DFT results

| crystal | symmetry | system | method | remark | result |
|---|---|---|---|---|---|
| HfTa2VC3 | R3m | neutral C vacancy (next to 6 Ta), 28-atom cell, from the pure elements | MS1 | doubtful: it includes the strain energy of another functional's geometry | defect formation energy 0.1 eV |
| Zn3Se2Te | C222 | In_{Zn} defect (next to 3 Se and 1 Te), 1-in-12 replacement | r2SCAN | - | lattice constant a 5.884 Å; lattice constant b 17.63 Å; lattice constant c 5.875 Å; mean distance from the doped site to its 4 nearest neighbours 2.755 Å; change in volume per atom 3.195 % |